1. Al2La2O2Se3S in Pmc21, no. 26: hybrid DFT (HSE06) ρ_calc 5.397 g/cc, mean nearest-neighbour distance 2.168 angstrom, unit cell dimension a 5.551 angstrom, unit-cell edge length b 5.940 angstrom, unit cell dimension c 11.81 angstrom, mean bond length between the Al site and its 2 nearest neighbours 1.784 angstrom
2. Ga2CuAuO4 in P-6m2, no. 187: DFT (r2SCAN) ρ_calc 8.402 g/cc, mean nearest-neighbour distance 1.949 angstrom, unit cell dimension a 2.986 angstrom, unit cell dimension c 11.88 angstrom, mean bond length between the Au site and its 2 nearest neighbours 2.095 angstrom
3. galena (PbS) in Fm-3m, no. 225, uniaxial [110] strain of +1%: hybrid DFT (HSE06) ρ_calc 7.446 g/cc, mean nearest-neighbour distance 2.982 angstrom, shortest S nearest-neighbour distance 2.982 angstrom, longest S bond length in the first coordination shell 2.991 angstrom, mean lateral strain ε_lat -0.302 %; vs experiment: unstrained PbS (Fm-3m): density = 7.5 g/cm³ (300 K)
4. VCu2Te3S in Cm, no. 8: r2SCAN+D3(BJ) ρ_calc 5.514 g/cc, mean nearest-neighbour distance 2.339 angstrom, unit cell dimension a 8.111 angstrom, unit-cell edge length b 7.803 angstrom, unit cell dimension c 5.668 angstrom, lattice angle β of the conventional cell 95.53 degrees
5. KGeP in P3m1, no. 156: DFT (r2SCAN) ρ_calc 3.130 g/cc, mean nearest-neighbour distance 2.703 angstrom, unit cell dimension a 3.751 angstrom, unit cell dimension c 6.214 angstrom, mean bond length between the K site and its 6 nearest neighbours 3.340 angstrom
6. La2RhPtGa6 in Amm2: DFT-PBEsol ρ_calc 8.477 g/cc, mean nearest-neighbour distance 2.597 angstrom, unit cell dimension a 6.125 angstrom, unit-cell edge length b 6.106 angstrom, unit cell dimension c 10.41 angstrom, avg. distance from Pt to its 5 NNs 2.493 angstrom
7. In2BaH2 in P-3m1, no. 164: DFT-PBEsol (remark: doubtful) ρ_calc 6.098 g/cc, mean nearest-neighbour distance 2.081 angstrom, mean radius of the first coordination shell around the indium site 1.892 angstrom
8. YLa3As4 in Cmmm, no. 65: DFT (r2SCAN) ρ_calc 5.861 g/cc, mean nearest-neighbour distance 3.028 angstrom, unit cell dimension a 8.641 angstrom, unit-cell edge length b 12.22 angstrom, unit cell dimension c 4.323 angstrom, mean bond length between the As site and its 6 nearest neighbours 3.056 angstrom